Calculated properties

Neutral zinc on the bromine site in BBr2O3RbZn2 (space group R32) (periodic cell with 36 atoms) was studied in r²SCAN+D3(BJ)-ATM, where its M_tot per cell equals 1 Bohr magnetons and its maximum local spin moment equals 0.148 Bohr magnetons.
Within DFT-HSE06, the (010) AsGa4NP2 surface (space group Cm) (film 7.4 angstroms in thickness) is found to have a computed band gap Eg of 2.3 eV.
Within v2-sregTM, Sc3Te2Se2 (space group C2/m) is found to have a density of states within about 0.2 eV of the Fermi energy of 0.349 states/eV per atom.
Within AM05, cadmium on the silicon site in monoclinic O4SiSr2 (1-in-4 replacement) is found to have a M_tot per cell of 0.000 Bohr magnetons and a maximum local spin moment of 0.000 Bohr magnetons.
Within optB88-vdW, the (001) surface of Mg2GeSi2O8 (space group C2/m) (22.9 Å film) is found to have a valence band maximum below the vacuum level of 6.7 eV.
Within optB88-vdW, GaIr3La2 (space group R-3m) is found to have a density of states within about 0.4 eV of the Fermi energy of 0.544 states/eV per atom.
Within DFT-r2SCAN, platinum on the cobalt site (next to 6 Sc and 3 Zn) in CoScZn (space group P31m) (1-in-9 replacement) is found to have an a of 6.664 angstrom, a lattice parameter c of 3.585 angstrom, an avg. dopant–NN distance (9 neighbors) of 2.716 angstrom and a per-atom volume change ΔV/V0 of 1.702 %.
A sheet of TiCo2Se3 (space group P21/m) (2 layers) was studied in DFT-HSE06, where its valence band maximum below the vacuum level equals 5.0 eV.
Within SevenNet-0 (machine-learned potential), the (010) AgInSe3Zn surface (space group Cm) (film 8.3 angstroms in thickness) is found to have a surface energy γ of 0.2 J/m^2.
the (001) Cu4S4Zr surface (space group I-42m) (film 16.0 angstroms in thickness) was studied in DFT-r2SCAN, where its conduction band minimum below the vacuum level equals 4.5 eV.
Zirconium on the titanium site in Nb2Ru3Ti (space group P4/mmm) (1-in-4 replacement) was studied in DFT-r2SCAN, where its density of states within about 0.4 eV of the Fermi energy equals 0.910 states/eV per atom.
A neutral vacancy on the hafnium sublattice in AgAuHfZr (space group P4mm) (periodic cell with 32 atoms) was studied in r²SCAN+SOC, where its density of states within about 0.4 eV of the Fermi energy equals 0.571 states/eV per atom.